Computed values

Formula	Symmetry	Case	Method	Remark	Result	observed
TaMgLaBaO6	F-43m	holes	r²SCAN + spin-orbit coupling	-	Seebeck coefficient at 900 K and a carrier concentration of 1e+18 cm⁻³ 870 μV K⁻¹; Seebeck coefficient at 900 K and a carrier concentration of 1e+19 cm⁻³ 671 μV K⁻¹; Seebeck coefficient at 900 K and a carrier concentration of 1e+20 cm⁻³ 473 μV K⁻¹; Seebeck coefficient at 900 K and a carrier concentration of 1e+21 cm⁻³ 275 μV K⁻¹	-
CrCu2S4	P-42m	-	r²SCAN+rVV10	-	average phonon frequency of the Cu atoms 158 1/cm; average phonon frequency of the Cr atoms 334 1/cm; average phonon frequency of the S atoms 273 1/cm	-
Ge2TeSe	R-3m	-	r²SCAN	has imaginary modes	electronic dielectric constant 60.4; refraction index 7.77; Δn 0.153; normal-incidence reflectance below the band gap 0.596; electronic contribution to the polarizability 22.2 Å³ per formula unit; maximum polar LO phonon wavenumber 136 1/cm	-
anti-PbCl2-type Rb2S	-	-	r²SCAN+rVV10	-	Rb RMS displacement per axis at 298 K 0.174 Å; S RMS displacement per axis at 298 K 0.161 Å	-
scheelite-type WCaO4	-	temp. 300 K	r²SCAN	-	percentage ratio of third-order to harmonic forces under classical thermal sampling 14; Γ_4ph as a percentage of Γ_total for heat-carrying phonons 5; percentage contribution of tunneling to thermal conductivity 12	-
ZrPbO3	P21/c	temp. 300 K	r²SCAN	-	phonon thermal conductivity along the a axis 2.4 W/(m·K); LTC along the b-axis 3.2 W/(m·K); κ_lat (c axis) 2.8 W/(m·K)	ZrPbO3 (Pbam): thermal conductivity = 0.0136 W/(cm K) (ceramic, 345.2 K, 74.5% dense, measured in vacuum)
GaDy3O6	Cmc21	temp. 600 K	r²SCAN	-	phonon frequency at 50% of cumulative κ_lat (grain size 100 nm) 59 1/cm; phonon frequency at 90% of cumulative κ_lat (grain size 100 nm) 190 1/cm	-
SrFe3O13P3	P21/m	-	r²SCAN+U	without LO-TO splitting	maximum zone-center phonon frequency (no LO-TO splitting) 1175 1/cm	-
WRbCsS4	P21/m	temp. 300 K	r²SCAN+rVV10	-	single-grain lattice thermal conductivity κl (a axis, 100 nm grain) 0.38 W/(m·K); b-axis lattice thermal conductivity of a single 100 nm grain 0.56 W/(m·K); phonon thermal conductivity in the c direction inside one 100 nm grain 0.36 W/(m·K)	-
VBaO3Cl	Pnma	holes	HSE06 + spin-orbit coupling	-	Seebeck coefficient at 600 K and a carrier concentration of 1e+18 cm⁻³ 759 μV K⁻¹; Seebeck coefficient at 600 K and a carrier concentration of 1e+19 cm⁻³ 560 μV K⁻¹; Seebeck coefficient at 600 K and a carrier concentration of 1e+20 cm⁻³ 361 μV K⁻¹; Seebeck coefficient at 600 K and a carrier concentration of 1e+21 cm⁻³ 159 μV K⁻¹	-
teepleite (Na2BO4H4Cl)	-	holes	r²SCAN + spin-orbit coupling	The holes are so heavy that they may hop rather than move in bands, which the calculation assumes	Seebeck coefficient at 600 K and a carrier concentration of 1e+18 cm⁻³ 789 μV K⁻¹; Seebeck coefficient at 600 K and a carrier concentration of 1e+19 cm⁻³ 590 μV K⁻¹; Seebeck coefficient at 600 K and a carrier concentration of 1e+20 cm⁻³ 392 μV K⁻¹; Seebeck coefficient at 600 K and a carrier concentration of 1e+21 cm⁻³ 193 μV K⁻¹	-
SrLiAs	Pnma	holes	HSE06 + spin-orbit coupling	-	maximum PF/τ at room temperature with a Seebeck coefficient of at least 100 μV/K in magnitude 4.1 ×10¹⁰ W/(m K² s); maximum PF/τ at 600 K with a Seebeck coefficient of at least 100 μV/K in magnitude 13 ×10¹⁰ W/(m K² s)	-
BeCd3Te4	I-42m	temp. 300 K	r²SCAN+rVV10	-	phonon frequency at 50% of cumulative κ_lat (grain size 100 nm) 36 1/cm; phonon frequency at 90% of cumulative κ_lat (grain size 100 nm) 90 1/cm	-
RuOF	P42/m	-	r²SCAN and HSE06	-	maximum polar LO phonon wavenumber 758 1/cm	-
MoCrAlO6	P42nm	temp. 600 K	r²SCAN+U	-	phonon thermal conductivity along the a axis 7.5 W/(m·K); LTC along the b-axis 7.5 W/(m·K); κ_lat (c axis) 7.7 W/(m·K)	-
Ba2Y2O5	C2/m	at 300 K	r²SCAN	-	cutoff frequency for 50% of the phonon heat transport 51 1/cm; cutoff frequency for 90% of the phonon heat transport 177 1/cm	-
AgBa2Sb	Fm-3m	temp. 300 K	r²SCAN+rVV10	-	cutoff frequency for 50% of the phonon heat transport 42 1/cm; cutoff frequency for 90% of the phonon heat transport 78 1/cm	-
Sm2Pd2Pb	P4/mbm	-	r²SCAN	-	Drude plasma energy 4.0 eV; r.m.s. band velocity at the Fermi level 0.54 ×10⁶ m/s; D(EF) including both spins 0.49 per eV per atom; EPC constant λ 0.41; electron-phonon coupling parameter for transport 0.45; phonon energy at which the cumulative transport electron-phonon coupling reaches half its total 8.8 meV	-
alpha-Ga2O3	R-3c	at 300 K	r²SCAN	-	phonon thermal conductivity along the a axis 14 W/(m·K); LTC along the b-axis 14 W/(m·K); κ_lat (c axis) 17 W/(m·K)	Ga2O3 (β, C2/m): thermal conductivity = 21 W/(m K)
Cd2GeSiP4	I-4	-	r²SCAN + spin-orbit coupling	-	S (undoped, 900 K) -186 μV K⁻¹	-
Ti2CrNa2Se6	P-1	-	r²SCAN	-	average phonon frequency of the Na atoms 145 1/cm; average phonon frequency of the Cr atoms 209 1/cm; average phonon frequency of the Ti atoms 188 1/cm; average phonon frequency of the Se atoms 144 1/cm	-
VN	I41md	temp. 600 K	r²SCAN	-	median mean free path of heat carriers 33 nm; median phonon group velocity (heat-carrying modes) 5.8 km/s; median phonon scattering time for heat-carrying modes 6.4 ps	-
TiNa2F6	P321	CB electrons	r²SCAN + spin-orbit coupling	The electrons are so heavy that they may hop rather than move in bands, which the calculation assumes	Seebeck coefficient at 600 K and a carrier concentration of 1e+18 cm⁻³ -856 μV K⁻¹; Seebeck coefficient at 600 K and a carrier concentration of 1e+19 cm⁻³ -658 μV K⁻¹; Seebeck coefficient at 600 K and a carrier concentration of 1e+20 cm⁻³ -459 μV K⁻¹; Seebeck coefficient at 600 K and a carrier concentration of 1e+21 cm⁻³ -261 μV K⁻¹	-
GaCd2CuS4	Cm	holes	r²SCAN + spin-orbit coupling	The undoped crystal's own electrons and holes change the coefficient by 10 μV/K or more up to 10¹⁸ per cm³ at 300 K, up to 10¹⁹ at 600 K and up to 10²⁰ at 900 K, and the second set's often at heavier doping and lower temperature too. Those values, of which some even have their sign reversed, hang on the gap, and on giving electrons and holes the same relaxation time. r2SCAN usually makes a gap too narrow. HSE06 gives these bands a gap of 1.13 eV	Seebeck coefficient at 900 K and a carrier concentration of 1e+18 cm⁻³ -125 μV K⁻¹; Seebeck coefficient at 900 K and a carrier concentration of 1e+19 cm⁻³ -72 μV K⁻¹; Seebeck coefficient at 900 K and a carrier concentration of 1e+20 cm⁻³ 257 μV K⁻¹; Seebeck coefficient at 900 K and a carrier concentration of 1e+21 cm⁻³ 144 μV K⁻¹	-
VB2O4	C2/c	-	r²SCAN+U and HSE06	-	electronic dielectric constant 3.55; ε0 − ε∞ 3.21; refraction index 1.88; Δn 0.125; normal-incidence reflectance below the band gap 0.094; electronic contribution to the polarizability 6.16 Å³ per formula unit	-
monoclinic BiBaO3	C2/m	holes	r²SCAN + spin-orbit coupling	The undoped crystal's own electrons and holes change the coefficient by 10 μV/K or more up to 10¹⁸ per cm³ at 300 K, up to 10²⁰ at 600 K and up to 10²⁰ at 900 K, and the second set's often at heavier doping and lower temperature too. Those values, of which some even have their sign reversed, hang on the gap, and on giving electrons and holes the same relaxation time. r2SCAN usually makes a gap too narrow. HSE06 gives these bands a gap of 0.59 eV	Seebeck coefficient at 900 K and a carrier concentration of 1e+18 cm⁻³ -54 μV K⁻¹; Seebeck coefficient at 900 K and a carrier concentration of 1e+19 cm⁻³ -22 μV K⁻¹; Seebeck coefficient at 900 K and a carrier concentration of 1e+20 cm⁻³ 204 μV K⁻¹; Seebeck coefficient at 900 K and a carrier concentration of 1e+21 cm⁻³ 134 μV K⁻¹	-
NbFeTe3	P21/m	temp. 600 K	r²SCAN+rVV10	-	median vg (heat carriers, highest-κ direction) 1.4 km/s; median τph (heat carriers, highest-κ direction) 7.8 ps	-
TiMg6O8	Fm-3m	temp. 600 K	r²SCAN	-	lattice component of thermal conductivity (κl) 6.1 W/(m·K); lattice thermal conductivity κl in the absence of isotopic disorder 6.2 W/(m·K); κ_lat (grain size 100 nm) 4.9 W/(m·K); phononic thermal diffusivity 1.6 mm²/s; volumetric specific heat at constant volume 3.83 MJ/(m³ K); heat-capacity-weighted mean anharmonic linewidth relative to frequency (%) 3.5	-
SnHgCu2Te3S	Cm	-	r²SCAN+rVV10	-	dω/dP of the highest-frequency phonon 8.0 cm-1/GPa; Grüneisen constant of the highest-frequency vibration 1.50; minimum mode Grüneisen parameter for frequencies at or above 50 cm-1 -0.6; K0 56 GPa	-
Ag5LaF8	I-4m2	-	r²SCAN	-	NLO coefficient d_powder 1.13 pm/V; largest nonlinear optical coefficient d with fundamental and second harmonic polarised in the same direction 1.54 pm/V; Miller's delta 0.093 pm/V	-
C2H3AgN4	C2/c	electrons	HSE06 + spin-orbit coupling	-	maximum power factor per unit relaxation time (PF/τ) at room temperature 5.1 ×10¹⁰ W/(m K² s); maximum power factor per unit relaxation time (PF/τ) at 600 K 11 ×10¹⁰ W/(m K² s); maximum power factor per unit relaxation time (PF/τ) at 900 K 14 ×10¹⁰ W/(m K² s)	-
NbLaO4	I41/a	-	r²SCAN	-	maximum polar LO phonon wavenumber 822 1/cm	-